When As incorporated on the Al sublattice (As_{Al}) in 2H-AlN (defect charge -1, spin moment 1 μ_B, 1×10²⁰ defects per cm³, 300 K, BTE-RTA, phonon-electron scattering not included) is calculated with HSE06 (partly with r²SCAN force constants) + T-matrix and Boltzmann transport (remark: the same calculation in r2SCAN missed its lab check on dopants that give free carriers; the defect's scattering is probably a little low; leaves out scattering by the defect's spin or reorientation; from a small supercell, whose images affect the defect strongly), the frequency below which phonons contribute 50% of κ_L is 4.3 THz and the phonon mean free path ℓ at which the normalised accumulated κ is 50% is 64 nm.
When Cd on In's site next to Cd on In's site in zinc-blende InP in F-43m (charge -1, spin 1/2, about C2v symmetry, nucleus: P with 3 In at 2.54 to 2.55 Å and 1 Cd at 2.58 Å, 4.14 Å from the atom with the most spin, mean of 2 alike) is calculated with HSE06 (remark: probably depends on the cell's size; the isotropic part lacks core polarization), the smallest-magnitude principal value of the ³¹P hyperfine tensor is 14.2 MHz, the ³¹P principal hyperfine coupling constant (intermediate in magnitude) is 15.2 MHz and the ³¹P HFC A_zz (principal value of largest magnitude) is 130 MHz.
We ran transition-state theory on RPBE with r²SCAN+rVV10's prefactor on a single Cu adatom on Al(111) with Ti in a quarter of its top layer (remark: not checked against measurements; the adatom is metastable, as it's lower once it enters or rearranges the surface; the added element's arrangement is assumed) and found that its hopping rate per path in the easiest direction at 25 °C is 2.2e+09 s⁻¹, its hopping rate per path in the easiest direction at 100 °C is 8.4e+09 s⁻¹ and its hopping rate per path in the easiest direction at 250 °C is 3.9e+10 s⁻¹.
We ran HSE06 on r²SCAN geometries on an O atom (bonded to 3 Ga; 3.64 Å from the defect) at interstitial H (charge -1; as H on metal; nearest metals Ga at 1.7 Å, Ga at 1.8 Å, Ga at 2.6 Å, Ga at 2.9 Å and Ga at 3.2 Å) in amorphous Ga2O3 (remark: such values missed their lab check; a learned potential made the glass; usually not the lowest form at this charge) and found that its ¹⁷O QCC (C_Q) is 3.46 MHz.
We ran r²SCAN on r²SCAN+rVV10 geometries on an O atom (in C4H13N2OSi; bonded to H and Si; accepting an H bond from O, donating an H bond to O) of the adsorbed product of the step O-SiH(NMe2)2* + H2O2 → O-Si(NMe2)2(OH)* + H2O (earlier: SiH(NMe2)3 binds at O-H and loses NMe2 as HNMe2) on α-cristobalite SiO2(101) with 4.9 single silanols per nm² (coverage 0.61 per nm²) (remark: the product may have lower forms) and found that its net Bader charge of the oxygen atom in the ground state is -1.49 e, its Bader charge on O in the core-hole state, including the charge of the hole is -1.03 e and its change in adsorbate Bader electron population from the ground state to the core-hole state (overestimates electron transfer) is 0.12.
When Ga-for-As substitution near the interface of pseudomorphic In₀.₅Ga₀.₅As on InP(001) (9.6 Å into In₀.₅Ga₀.₅As from interface no. 2, site having 2 Ga and 2 In atoms as bonding partners) is calculated with HSE06 (remark: one site in one model), the total spin magnetisation in charge state -2 is 0.00 μ_B, the shortest bond distance from the Ga atom, to a neighboring Ga, charge state -2 is 2.395 Å and the partial charge of the gallium atom from intrinsic atomic orbitals, charge state -2 is -0.46 e.
When an O atom (bonded to 1 In and 3 Zn; 4.00 Å from the defect) at an O vacancy with one H 4.2 Å away (charge -1; as H on metal; the missing O was bonded to 2 In and 2 Zn; the metals nearest to the vacant site are In at 1.6 Å, Zn at 2.0 Å, Zn at 2.5 Å, In at 3.1 Å and Zn at 3.3 Å) in amorphous In-Zn mixed oxide with a molar In-to-Zn ratio of 1:2 is calculated with HSE06 on r²SCAN geometries (remark: such values missed their lab check; a learned potential made the glass; it may ionize in a larger cell; metals trap two of the electrons, and in HSE06 such forms are almost never as stable as charge +1), the ¹⁷O QCC (C_Q) is -0.87 MHz.
When the aqueous conversion of [Au(C3H2O4)(OH)(H2O)] (square planar, singlet, ligand bound by 2 carboxyl O) to [Au(C3H3O4)(OH)2] (square planar, singlet, ligand bound by 2 carboxyl O, protonated at carboxyl O) (balanced by liquid water; ligand, in any protonation state: malonate) is calculated with LC-ωPBE-D3(BJ)/SMD//B3LYP-D4 with no outer waters (remark: not checked against measurements), the standard Gibbs energy difference (products − reactants) at 25 °C is 15.5 kJ/mol.
We ran LAK on interstitial N in a stack of amorphous Al2O3 between Mo(110) electrodes with 6.2 more O per nm² (6.8 Å from the electrode's outer plane at interface 1, in the amorphous Al2O3, 8.9×10¹³ per cm²) (remark: one site in one model; includes a wider rearrangement of the stack; a lone defect's would differ; only one void was searched; not checked against measurements) and found that its defect formation energy at the electrode Fermi level, referenced to N₂ molecules is 2.07 eV.
When the reaction cyclo[C(CH2CH3)(Si)CHCHCHCH]* → (EtCp)* + Si* on Co/Si-terminated CoSi2(110) is calculated with rev-vdW-DF2 (remark: not checked against measurements), the reaction energy E_rxn, non-interacting separate adsorbates is 0.00 eV.
We ran ωB97M-V with measured sublimation enthalpies and rev-vdW-DF2's formation energy of the solid on the reaction Ru(Me-amd)2(CO)2(g) + 6 AlH3(N(CH3)3)(g) → RuAl6(s) + 6 N(CH3)3(g) + 4 HCN(g) + 2 CO(g) + 8 H2(g) + 4 CH4(g) (Me-amd: N,N'-dimethylacetamidinate) (remark: this method missed its lab check) and found that its ΔH(298 K) of reaction is 1.57 eV.
When the band of the torsion of CH3 bonded to Si (mixed with the motion of the slab's own bonds; the higher in wavenumber of 2 such; one mode per cell) at the reacting site after the step SiMe3Cl → SiMe3* + Cl* on clean (0001) face of α-phase Al₂O₃ (cell area 1.4 nm²) is calculated with r²SCAN+rVV10 (remark: other bonds also changed, which the equation doesn't show; the product may have lower forms; less sure, as it couples to atoms that were held), the band composition (share of the assigned motion) is 61 %.